Computed values

1. amorphous GaZnO_x (Ga/Zn = 2/1), O atom (of a hydroxyl; neighbours Ga at 1.90 Å (which has 4 O), Zn at 2.11 Å (5 O), Zn at 2.14 Å (5 O); H at 1.000 Å; 1.0 Å from the defect) at interstitial H (charge +1; as a hydroxyl; nearest metals Ga at 2.3 Å, Zn at 2.4 Å, Ga at 2.5 Å, Ga at 2.5 Å and Zn at 2.6 Å): r2SCAN ΔSCF (remark: a learned potential made the glass; without the cell's charged background, about 0.2 eV higher per unit of positive charge) O 1s chemical shift in binding energy, referenced to the average of all O sites in the defect-free film 0.72 eV
2. glassy Ga$_{2}$O$_{3}$, O atom (neighbours Ga at 1.86 Å (which has 4 O), Ga at 1.92 Å (5 O), Ga at 1.98 Å (6 O)), defect-free, quenched sample 8: LAK ΔSCF on r2SCAN geometries (remark: not checked against measurements; a learned potential made the glass) O 1s chemical shift in binding energy, referenced to the average of all O sites in the defect-free film -0.89 eV
3. amorphous InZnO_x (In/Zn = 1/2), O atom (of a hydroxyl; neighbours Zn at 1.98 Å (which has 4 O), Zn at 2.07 Å (4 O), Zn at 2.08 Å (4 O); H at 1.003 Å; 1.0 Å from the defect) at interstitial H (charge -1; as a hydroxyl; nearest metals Zn at 2.2 Å, Zn at 2.4 Å, Zn at 2.5 Å, Zn at 2.5 Å and Zn at 2.6 Å): HSE06 ΔSCF on r2SCAN geometries (remark: a learned potential made the glass; it may ionize in a larger cell; metals trap two of the electrons, and in HSE06 such forms are almost never as stable as charge +1; includes a lasting rearrangement of the glass; without the cell's charged background, about 0.2 eV higher per unit of positive charge) O 1s chemical shift in binding energy, referenced to the average of all O sites in the defect-free film 1.57 eV
4. amorphous In-Ga-Zn oxide (In:Ga:Zn = 10:1:1), O atom (neighbours Ga at 1.92 Å (which has 4 O), In at 2.10 Å (6 O), In at 2.13 Å (5 O); 2.61 Å from the defect) at interstitial H (charge -1; as H on metal; nearest metals Ga at 1.6 Å, In at 2.9 Å, In at 3.1 Å, Zn at 3.2 Å and In at 3.3 Å): LAK ΔSCF on r2SCAN geometries (remark: not checked against measurements; a learned potential made the glass; the structure isn't a minimum in HSE06; usually not the lowest form at this charge; without the cell's charged background, about 0.2 eV higher per unit of positive charge) O 1s chemical shift in binding energy, referenced to the average of all O sites in the defect-free film -0.07 eV
5. amorphous In-Zn oxide (In:Zn = 1:3), O atom (neighbours Zn at 1.89 Å (which has 3 O), Zn at 2.07 Å (4 O), In at 2.17 Å (6 O), In at 2.26 Å (5 O); 2.56 Å from the defect) at an O vacancy (charge +2; the missing O was bonded to 1 In and 3 Zn; nearest metals Zn at 2.2 Å, Zn at 2.2 Å, In at 2.6 Å, Zn at 2.6 Å and Zn at 3.5 Å): LAK ΔSCF on r2SCAN geometries (remark: not checked against measurements; a learned potential made the glass; without the cell's charged background, about 0.2 eV higher per unit of positive charge) O 1s chemical shift in binding energy, referenced to the average of all O sites in the defect-free film 0.54 eV
6. GaN/SiO$_{2}$ heterostructure formed on the polar surfaces of GaN, O atom (bonded to 4 Ga at 1.97 to 2.19 Å; 0.2 Å from the defect's centre; 1.4 Å into the GaN from the interface at the Ga face (0001) of GaN) at an N vacancy (charge 0; spin moment 1 μB; 1.3 Å into the GaN from the interface at the Ga face (0001) of GaN) in a stack: PBEsol ΔSCF on HSE06 geometries (remark: atoms' shifts narrowly missed their lab check; one small model of the interface; the mean of any spin-split line; atoms move off their sites; includes this model's interface dipole) ΔBE(O 1s) vs. the interior mean of defect-free amorphous SiO$_{2}$ -0.23 eV
7. a-Al$_{2}$O$_{3}$/a-InGaZnO$_{4}$ stack, O atom (bonded to 1 Zn at 1.99 Å and 3 In at 2.15 to 2.22 Å; 3.2 Å from the defect's centre; 3.0 Å into the amorphous InGaZnO4 from the interface) at an O vacancy with added N (charge +1; 0.1 Å into the amorphous InGaZnO4 from the interface) in a stack: r2SCAN ΔSCF on HSE06 geometries (remark: atoms' shifts narrowly missed their lab check; one small model of the interface; includes a wider rearrangement of the stack) O 1s core-level shift (CLS) referenced to the same atom in the defect-free cell 0.13 eV
8. HfO$_{2}$/SiO$_{2}$ dielectric stack on the (001) surface of Si$_{0.5}$Ge$_{0.5}$ constrained in plane to the Si lattice constant, added O atom (bonded to 1 H at 0.96 Å and 1 Si at 1.64 Å with an angle of 118°; 0.3 Å into the amorphous SiO2 from the Si0.5Ge0.5/SiO2 interface at the channel's upper face) at a Si dangling bond (backed by one Ge, one O and one Si) with added OH (charge 0; 0.2 Å into the amorphous SiO2 from the Si0.5Ge0.5/SiO2 interface at the channel's upper face) in a stack: HSE06 ΔSCF (remark: atoms' shifts narrowly missed their lab check; one small model of the interface; the alloy is an ordered stand-in) E$_{B}$(O 1s) − mean E$_{B}$(O 1s, interior of defect-free a-SiO$_{2}$ on the upper channel face) -0.53 eV
9. hexagonal La2O3 (P-3m1), Zr on La's site next to interstitial O, charge -1, atom: O with 1 Zr at 2.05 Å and 3 La at 2.49 to 2.57 Å, 2.0 Å from the defect: PBEsol ΔSCF on r2SCAN geometries (remark: such values missed their lab check) O 1s core-level shift relative to the same site in the perfect crystal 0.30 eV, O 1s binding energy minus its site-averaged value in the defect-free lattice 0.43 eV
10. hydroxylated α-Al$_{2}$O$_{3}$(0001) surface with 5.1 terminal and 5.1 bridging OH groups per nm², O atom (bonded to H and C, and to Al of the surface; donating an H bond to O) of intact adsorbed MeOH, coverage 0.73 per nm²: HSE06 ΔSCF on r2SCAN+rVV10 geometries (remark: not checked against measurements; a bond of the surface opens) O 1s core-level shift relative to O bonded to H and C in gas-phase methanol 1.08 eV
11. a-HfO$_{2}$/a-InGaZnO$_{4}$ stack, O atom (bonded to 3 Hf at 2.09 to 2.11 Å; 2.2 Å into the amorphous HfO2 from the interface) in a stack: r2SCAN ΔSCF on HSE06 geometries (remark: atoms' shifts narrowly missed their lab check; one small model of the interface) E$_{B}$ − ⟨E$_{B}$⟩ for O 1s (average taken inside the amorphous HfO$_{2}$) -0.14 eV
12. amorphous In-Ga-Zn-O (In:Ga:Zn = 1:4:1), O atom (neighbours Ga at 1.91 Å (which has 6 O), Zn at 1.99 Å (5 O), In at 2.10 Å (6 O)), defect-free, quenched sample 4: HSE06 ΔSCF on r2SCAN geometries (remark: not checked against measurements; a learned potential made the glass) O 1s chemical shift in binding energy, referenced to the average of all O sites in the defect-free film -1.01 eV
13. bare bixbyite In2O3(111), O atom (in HO2; bonded to O, and to 2 In of the surface) of reacted H2O2 (split into HO2 (on In) and H (on O)), coverage 0.56 per nm²: PBEsol ΔSCF on r2SCAN+rVV10 geometries (remark: not checked against measurements; other products may be lower; less sure, as electrons probably drifted into a level that the hole pulls down) shift in oxygen 1s binding energy from that of oxygen bonded to hydrogen and oxygen in H$_{2}$O$_{2}$ vapor -3.66 eV
14. (001) silicon with HfO$_{2}$ over an interlayer of SiO$_{2}$, O atom (bonded to 2 Si at 1.64 to 1.68 Å with an angle of 140°; 5.8 Å from the defect's centre; 0.1 Å into the Si from the Si/SiO2 interface at the channel's upper face) at interstitial H (charge -1; 1.4 Å into the amorphous SiO2 from the Si/SiO2 interface at the channel's upper face) in a stack: HSE06 ΔSCF (remark: atoms' shifts narrowly missed their lab check; one small model of the interface) O 1s core-level shift (CLS) referenced to the same atom in the defect-free cell -0.40 eV
15. α-cristobalite SiO2(101) with 4.9 single silanols per nm², O atom (in C3H8O2V; bonded to C and V; accepting an H bond from O) of the adsorbed product of the step O-VO(OiPr)2* → O-VHO(OiPr)* + Me2C=O (earlier: VO(OiPr)3 binds at O-H and loses OiPr as iPrOH), coverage 0.61 per nm²: HSE06 ΔSCF on r2SCAN+rVV10 geometries (remark: not checked against measurements; the product may have lower forms) core-level O 1s binding-energy shift (relative to O bonded to C and V in gaseous VO(OiPr)3) 0.86 eV
16. amorphous HfO$_{2}$/monolayer WS$_{2}$ stack, O atom (bonded to 1 O at 1.44 Å and 3 Hf at 2.30 to 2.32 Å; 1.4 Å from the defect's centre; 3.2 Å into the amorphous HfO2 from the interface) at an O dangling bond (backed by one Hf) (charge +1; 2.5 Å into the amorphous HfO2 from the interface) in a stack: HSE06 ΔSCF on HSE06+D3(BJ) geometries (remark: atoms' shifts narrowly missed their lab check; one small model of the interface; atoms move off their sites) O 1s core-level shift (CLS) referenced to the same atom in the defect-free cell 3.12 eV